Calculated properties

1. trigonal NbTi3Sb2P2 (space group #156): r²SCAN lattice constant a 3.658 Å, lattice constant c 12.56 Å, density 6.184 g/cm³, mean distance to the nearest neighbour 2.542 Å, shortest distance from P to its first shell of neighbours 2.428 Å, longest distance from P to its first shell of neighbours 2.481 Å
2. AlB3P2Sb2 (space group Cmm2), at 3 GPa: r²SCAN lattice constant a 7.094 Å, lattice constant b 7.265 Å, lattice constant c 5.147 Å, density 4.568 g/cm³, mean distance to the nearest neighbour 2.130 Å, shortest distance from P to its first shell of neighbours 2.032 Å
3. monoclinic Cu2HgSnSeTe3 (space group #8): GGA-PBEsol lattice constant a 8.642 Å, lattice constant b 8.631 Å, lattice constant c 7.389 Å, density 6.714 g/cm³, mean distance to the nearest neighbour 2.520 Å, β of the conventional cell 125.4 °
4. hexagonal La2TeSeH2 (space group #187): HSE lattice constant a 4.149 Å, lattice constant c 8.533 Å, density 6.350 g/cm³, mean distance to the nearest neighbour 2.661 Å, mean distance from H to its 3 nearest neighbours 2.396 Å
5. tetragonal BeO (space group #87), biaxial ε∥ = +3%, (001) plane: r²SCAN lattice constant a 6.998 Å, lattice constant c 2.730 Å, density 2.485 g/cm³, mean distance to the nearest neighbour 1.618 Å, shortest distance from O to its first shell of neighbours 1.618 Å, longest distance from O to its first shell of neighbours 1.731 Å [experimental value: unstrained BeO (wurtzite, P63mc): density 3.03 g/cm³]
6. monoclinic Cu10InSn (space group #12), biaxial ε∥ = -2.4%, (010) plane: r²SCAN lattice constant a 7.554 Å, lattice constant b 7.929 Å, lattice constant c 5.477 Å, density 9.364 g/cm³, mean distance to the nearest neighbour 2.496 Å, shortest distance from Sn to its first shell of neighbours 2.595 Å
7. CoPt5 (space group P4/mmm): r²SCAN lattice constant a 2.734 Å, lattice constant c 11.77 Å, density 19.52 g/cm³, mean distance to the nearest neighbour 2.682 Å
8. trigonal Ru2Ni (space group #164), biaxial ε∥ = +2.4%, (0001) plane: r²SCAN lattice constant a 2.706 Å, lattice constant c 6.242 Å, density 10.95 g/cm³, mean distance to the nearest neighbour 2.599 Å, shortest distance from Ru to its first shell of neighbours 2.597 Å, longest distance from Ru to its first shell of neighbours 2.706 Å
9. cubic MgCdIn4O8 (space group #216): r²SCAN lattice constant a 9.081 Å, density 6.422 g/cm³, mean distance to the nearest neighbour 2.132 Å
10. monoclinic Sr2Sc3InO8 (space group #8), biaxial ε∥ = +1.5%, (100) plane: HSE lattice constant a 10.37 Å, lattice constant b 3.247 Å, lattice constant c 10.79 Å, density 5.054 g/cm³, mean distance to the nearest neighbour 2.164 Å, shortest distance from O to its first shell of neighbours 2.047 Å
11. cubic RuCuAl2 (space group #225): r²SCAN lattice constant a 5.935 Å, density 6.945 g/cm³, mean distance to the nearest neighbour 2.570 Å
12. rhombohedral CaZnPH (space group #166): r²SCAN lattice constant a 4.005 Å, lattice constant c 28.64 Å, density 3.442 g/cm³, mean distance to the nearest neighbour 2.125 Å
13. monoclinic Sc4TiO8 (space group #12): r²SCAN lattice constant a 11.96 Å, lattice constant b 3.108 Å, lattice constant c 10.13 Å, density 3.735 g/cm³, mean distance to the nearest neighbour 1.996 Å, β of the conventional cell 122.9 °
14. tetragonal NaLiSe (space group #129): r²SCAN lattice constant a 4.189 Å, lattice constant c 6.792 Å, density 3.035 g/cm³, mean distance to the nearest neighbour 2.689 Å
15. tetragonal SrGaInS4 (space group #125): r²SCAN lattice constant a 7.488 Å, lattice constant c 6.206 Å, density 3.821 g/cm³, mean distance to the nearest neighbour 2.474 Å
16. tetragonal Na3H2F (space group #139): r²SCAN lattice constant a 3.330 Å, lattice constant c 14.14 Å, density 1.905 g/cm³, mean distance to the nearest neighbour 2.332 Å, mean distance from Na to its 6 nearest neighbours 2.356 Å